First-principles data

Task: estimate the GGA-PBEsol result for Mg₅ZnTeS₂Se₃ (P1, #1).
Answer: formation energy from the elements -1.11 eV/atom

Q: What does PBEsol+D3(BJ) give for AgLiHgSiTe4 (I-4)?
A: The formation energy from the elements is -0.14 eV/atom.

Task: estimate the AM05 result for potassium platinum antimonide (K₂PtSb₂) (Cmcm, #63).
Answer: formation energy from the elements -0.42 eV/atom

Task: estimate the GGA-PBEsol result for manganese platinum phosphide (Mn₃PtP) (P4̄m2, #115).
Answer: formation energy from the elements 0.15 eV/atom